Interstitial Co in HfZrO4 [P-1] (an ordered alloy) was studied in r2SCAN with HSE06 band edges (remark: a lower state may be missing; a charge may not be stable; the carriers may be the host's own; a further charge may be stable), where its maximum stable charge state, q_max equals 4 e.
Within HSE06, Br substituting for As in ordered In₀.₂₅Al₀.₇₅As [P4̄3m, cubic] (chemically ordered alloy) is found to have a maximum stable charge state, q_max of 2 e and a minimum stable charge state of 0.00 e.